First-principles data

We ran hybrid DFT (HSE06) on Hf3PtS3Se5 (space group P3m1) (-1% biaxial strain in the (0001) plane) and found that its calculated VBM–CBM gap is 0.58 eV.

We ran DFT (r2SCAN) on cubic Al4 Ni3 Pt1 (space group Im-3m) and found that its calculated VBM–CBM gap is 0.00 eV.